Computed values

* Sr2FeTeO6 (space group P-1): r²SCAN+U shifted to the HSE06 gap real part of the refractive index for E ∥ a at 589 nm 2.02, index of refraction at 589 nm for light polarized 43° from the c-axis 2.02, refractive index for 589 nm light polarised at an angle of 59° to the b-axis 2.03
* rhombohedral KErIn₂Br₆ (space group R3): r²SCAN+rVV10 shifted to the HSE06 gap n(E ⊥ c) at 589 nm 2.06, RI at 589 nm (along c) 2.02
* rhombohedral CsBi(SO₄)₂ (space group R3̄): r²SCAN shifted to the HSE06 gap n(E ⊥ c) at 589 nm 1.72, RI at 589 nm (along c) 1.73
* monoclinic Cs₂VSeS₂ (space group C2/m): r²SCAN+rVV10 shifted to the HSE06 gap index of refraction along b at a wavelength of 589 nm 2.03, refractive index n at 3° from [100] (λ = 589 nm) 2.29, refractive index at 589 nm nearly normal to the ab plane 2.50
* Ba4PdTaO8 (space group Cmmm): r²SCAN shifted to the HSE06 gap real part of the refractive index for E ∥ a at 589 nm 2.56, index of refraction along b at a wavelength of 589 nm 2.26, RI at 589 nm (along c) 2.55
* orthorhombic Ta₃O₇F (space group Cmmm): r²SCAN shifted to the HSE06 gap real part of the refractive index for E ∥ a at 589 nm 2.13, index of refraction along b at a wavelength of 589 nm 2.31, RI at 589 nm (along c) 2.27
* triclinic C₁₀H₁₃N₂O₇Re (space group P1̄): r²SCAN+rVV10 shifted to the HSE06 gap refractive index for 589 nm light polarised at an angle of 25° to the b-axis 1.77, refractive index n at 34° from [100] (λ = 589 nm) 1.84, index of refraction at 589 nm for light polarized 52° from the c-axis 1.86
* Ba3Ca2Si2N6 (space group C2/c): r²SCAN shifted to the HSE06 gap RI (λ = 589 nm, ⊥ ab plane) 2.35, index of refraction along b at a wavelength of 589 nm 2.39, real part of the refractive index for E ∥ a at 589 nm 2.41
* trigonal CaTaSbO₆ (space group P3̄1c): r²SCAN shifted to the HSE06 gap n(E ⊥ c) at 589 nm 1.99, RI at 589 nm (along c) 1.85
* triclinic Rb₄Nb₂Si₈O₂₃ (space group P1̄): r²SCAN shifted to the HSE06 gap index of refraction at 589 nm for light polarized 15° from the c-axis 1.63, refractive index n at 52° from [100] (λ = 589 nm) 1.64, refractive index n at 38° from [100] (λ = 589 nm) 1.68
* monoclinic Na₂Si₂O₅ (space group P2₁/c): r²SCAN shifted to the HSE06 gap refractive index at 589 nm nearly normal to the ab plane 1.49, refractive index n at 3° from [100] (λ = 589 nm) 1.49, index of refraction along b at a wavelength of 589 nm 1.51 [measured: refractive index 1.507 (natrosilite (β), at 589 nm, least principal value)]
* orthorhombic Ba₅Ru₃O₁₂ (space group Pnma): r²SCAN shifted to the HSE06 gap real part of the refractive index for E ∥ a at 589 nm 2.34, index of refraction along b at a wavelength of 589 nm 2.27, RI at 589 nm (along c) 2.66
* triclinic KGaAs₂O₇ (space group P1̄): r²SCAN shifted to the HSE06 gap refractive index for 589 nm light polarised at an angle of 51° to the b-axis 1.71, refractive index n at 40° from [100] (λ = 589 nm) 1.71, refractive index for 589 nm light polarised at an angle of 47° to the b-axis 1.74
* orthorhombic Cs₅ScO₄ (space group Pmmn): r²SCAN+rVV10 shifted to the HSE06 gap real part of the refractive index for E ∥ a at 589 nm 1.89, index of refraction along b at a wavelength of 589 nm 1.86, RI at 589 nm (along c) 1.86
* orthorhombic TaOF₃ (space group Cmcm): r²SCAN+rVV10 shifted to the HSE06 gap real part of the refractive index for E ∥ a at 589 nm 1.74, index of refraction along b at a wavelength of 589 nm 1.76, RI at 589 nm (along c) 1.86
* orthorhombic Y₃RuO₇ (space group Amm2): r²SCAN shifted to the HSE06 gap real part of the refractive index for E ∥ a at 589 nm 2.44, index of refraction along b at a wavelength of 589 nm 2.41, RI at 589 nm (along c) 2.39
* monoclinic Cs₂Li₂US₄ (space group C2/m): r²SCAN+rVV10 shifted to the HSE06 gap index of refraction at 589 nm for light polarized 3° from the c-axis 2.04, RI at 589 nm (almost normal to the bc plane) 2.11, index of refraction along b at a wavelength of 589 nm 2.25
* monoclinic Ca(N₃)₂·2H₂O (space group P2₁/c): r²SCAN+rVV10 shifted to the HSE06 gap index of refraction at 589 nm for light polarized 7° from the c-axis 1.54, index of refraction along b at a wavelength of 589 nm 1.57, RI at 589 nm (almost normal to the bc plane) 2.36
* trigonal CsUTaS₆ (space group P312): r²SCAN+rVV10 shifted to the HSE06 gap n(E ⊥ c) at 589 nm 3.40, RI at 589 nm (along c) 2.77
* CaC2O4 (space group Pmna): r²SCAN shifted to the HSE06 gap real part of the refractive index for E ∥ a at 589 nm 1.44, index of refraction along b at a wavelength of 589 nm 1.53, RI at 589 nm (along c) 1.62
* orthorhombic CsNa₂Bi (space group Pmmn): r²SCAN+rVV10 shifted to the HSE06 gap real part of the refractive index for E ∥ a at 589 nm 3.74, index of refraction along b at a wavelength of 589 nm 3.35, RI at 589 nm (along c) 3.55
* rhombohedral K₂Pd(OH)₆ (space group R3̄): r²SCAN shifted to the HSE06 gap n(E ⊥ c) at 589 nm 1.86, RI at 589 nm (along c) 1.91
* triclinic C₁₉H₁₃Cl₂NO₂S (space group P1̄): r²SCAN+rVV10 shifted to the HSE06 gap refractive index n at 31° from [100] (λ = 589 nm) 1.69, refractive index for 589 nm light polarised at an angle of 35° to the b-axis 1.84, refractive index at 589 nm nearly normal to the ab plane 1.93
* Bi2AlS4I (space group C2/m): r²SCAN+rVV10 shifted to the HSE06 gap index of refraction at 589 nm for light polarized 21° from the c-axis 3.06, index of refraction along b at a wavelength of 589 nm 3.41, refractive index n at 47° from [100] (λ = 589 nm) 3.48
* Rb3Ag3MgBr8 (space group R-3m): r²SCAN+rVV10 shifted to the HSE06 gap n(E ⊥ c) at 589 nm 1.85, RI at 589 nm (along c) 1.83
* tetragonal Ba₄SbPO (space group I4mm): r²SCAN+rVV10 shifted to the HSE06 gap n(E ⊥ c) at 589 nm 3.06, RI at 589 nm (along c) 3.43
* trigonal PbMg₂Cl₆ (space group P3̄1m): r²SCAN+rVV10 shifted to the HSE06 gap n(E ⊥ c) at 589 nm 1.89, RI at 589 nm (along c) 1.90
* trigonal BiF₃: r²SCAN shifted to the HSE06 gap+SOC n(E ⊥ c) at 589 nm 1.97, RI at 589 nm (along c) 1.98 [measured: BiF3 (phase not stated): refractive index 1.74 (at 589 nm)]
* orthorhombic Ag(HF₂)₂ (space group Fddd): r²SCAN+rVV10 shifted to the HSE06 gap real part of the refractive index for E ∥ a at 589 nm 2.10, index of refraction along b at a wavelength of 589 nm 1.45, RI at 589 nm (along c) 1.65
* monoclinic Mn₂F₇ (space group C2/c): r²SCAN+U+rVV10 shifted to the HSE06 gap index of refraction at 589 nm for light polarized 39° from the c-axis 0.01, refractive index n at 40° from [100] (λ = 589 nm) 1.81, refractive index for 589 nm light polarised at an angle of 30° to the b-axis 1.83
* monoclinic Li₂Mg₃PaSe₆ (space group C2/m): r²SCAN shifted to the HSE06 gap index of refraction along b at a wavelength of 589 nm 2.38, real part of the refractive index for E ∥ a at 589 nm 2.38, RI (λ = 589 nm, ⊥ ab plane) 2.42
* monoclinic PbTh(AsO₄)₂ (space group C2/m): r²SCAN shifted to the HSE06 gap index of refraction along b at a wavelength of 589 nm 1.83, RI at 589 nm (almost normal to the bc plane) 1.86, index of refraction at 589 nm for light polarized 10° from the c-axis 1.92